First-principles data

Crystal, Symmetry, Theory, per-atom electron population of the occupied Ti(3d) states, Centre of gravity of the occupied Ti 3d states with respect to the Fermi energy [eV], per-atom electron population of the occupied Fe(3d) states, Centre of gravity of the occupied Fe 3d states with respect to the Fermi energy [eV], per-atom electron population of the occupied Ir(5d) states, Centre of gravity of the occupied Ir 5d states with respect to the Fermi energy [eV]
tetragonal Fe4IrTi5, #123, r2SCAN meta-GGA, 2.9, -2.18, 6.9, -2.07, 8.0, -3.86